First-principles data

[PET-MAD-S 1.6+D3(BJ) (machine-learned potential)] Hg3Ga3Te2SeI3 (P31m): shear modulus (Hill average) = 13.82 GPa, Young's modulus (Hill average) = 34.78 GPa, highest zone-centre vibration of the computed cell = 249.1 cm⁻¹, energy of mixing from HgGaTeI and HgGaSeI in the P3m1 structure = -0.498 meV/atom, Poisson's ratio (Hill average) = 0.258
[PBEsol] ordered Cd0.5Hg0.5S0.25Se0.75 (Pm, no. 6): shear modulus (Hill average) = 14.48 GPa, Young's modulus (Hill average) = 39.82 GPa, highest zone-centre vibration of the computed cell = 263.9 cm⁻¹, energy of mixing from Cd4SSe3 and Hg4SSe3 in the Pm structure = 4.237 meV/atom, Poisson's ratio (Hill average) = 0.375, longitudinal speed of sound in a polycrystal = 3.281 km/s
[PBEsol] Y2SeS2 (C2/c): shear modulus (Hill average) = 30.56 GPa, Young's modulus (Hill average) = 77.27 GPa, highest zone-centre vibration of the computed cell = 304.9 cm⁻¹, energy of mixing from Y2Se3 and Y2S3 in the C2/c structure = -7.075 meV/atom, Poisson's ratio (Hill average) = 0.264, longitudinal speed of sound in a polycrystal = 4.848 km/s
[PBEsol] SrMgSi (strontium magnesium silicide) (Pnma, no. 62): shear modulus (Hill average) = 35.36 GPa, Young's modulus (Hill average) = 84.75 GPa, Poisson's ratio (Hill average) = 0.199, longitudinal speed of sound in a polycrystal = 5.471 km/s, transverse speed of sound in a polycrystal = 3.356 km/s, elastic Debye temperature = 378.8 K
[PBEsol] ordered CuHgInTe1.5S1.5 (P1, no. 1): shear modulus (Hill average) = 19.40 GPa, Young's modulus (Hill average) = 52.16 GPa, highest zone-centre vibration of the computed cell = 298.0 cm⁻¹, energy of mixing from CuHgInTe3 and CuHgInS3 in the Cm structure = 23.88 meV/atom, Poisson's ratio (Hill average) = 0.344, longitudinal speed of sound in a polycrystal = 3.556 km/s
[PET-MAD-S 1.6+D3(BJ) (machine-learned potential)] PtCl3I (C2/m) (remark: doubtful): shear modulus (Hill average) = 13.97 GPa, Young's modulus (Hill average) = 36.03 GPa, Poisson's ratio (Hill average) = 0.289
[HSE06] Gd3CuAg2O6 (gadolinium copper silver oxide) (C2/m, no. 12): shear modulus (Hill average) = 32.13 GPa, Young's modulus (Hill average) = 87.96 GPa, highest zone-centre vibration of the computed cell = 618.0 cm⁻¹, largest spin moment on one atom = 6.930 μB, energy of mixing from GdCuO2 and GdAgO2 in the R-3m structure = 11.73 meV/atom, Poisson's ratio (Hill average) = 0.369
[SevenNet-l3i5 (machine-learned potential)] TaV3N4 (Cmm2): shear modulus (Hill average) = 137.2 GPa, Young's modulus (Hill average) = 357.0 GPa, Poisson's ratio (Hill average) = 0.301, longitudinal speed of sound in a polycrystal = 7.429 km/s, transverse speed of sound in a polycrystal = 3.967 km/s, elastic Debye temperature = 627.9 K
[PET-OMAD-S (machine-learned potential)] BaRh2GeP (I4mm, no. 107): shear modulus (Hill average) = 39.24 GPa, Young's modulus (Hill average) = 100.7 GPa, elastic constant C11 = 154.5 GPa, elastic constant C12 = 86.96 GPa, elastic constant C13 = 53.17 GPa, elastic constant C33 = 73.34 GPa
[MACE-MPA-0 (machine-learned potential)] ordered AgAlS0.5Se1.5 (C2, no. 5): shear modulus (Hill average) = 16.43 GPa, Young's modulus (Hill average) = 44.59 GPa, Poisson's ratio (Hill average) = 0.357, longitudinal speed of sound in a polycrystal = 4.018 km/s, transverse speed of sound in a polycrystal = 1.897 km/s, elastic Debye temperature = 218.9 K
[SevenNet-0 (machine-learned potential)] NbVPt3Zn intermetallic (I4/mmm, no. 139): shear modulus (Hill average) = 41.15 GPa, Young's modulus (Hill average) = 115.7 GPa, highest zone-centre vibration of the computed cell = 184.2 cm⁻¹, energy of mixing from V2Pt3Zn and Nb2Pt3Zn in the P4/mmm structure = -0.128 meV/atom, Poisson's ratio (Hill average) = 0.405, longitudinal speed of sound in a polycrystal = 4.264 km/s
[AM05] ordered Na0.5Li0.5BeAs (P-3m1, no. 164): shear modulus (Hill average) = 35.67 GPa, Young's modulus (Hill average) = 85.06 GPa, elastic constant C11 = 171.5 GPa, elastic constant C12 = 39.49 GPa, elastic constant C13 = 13.71 GPa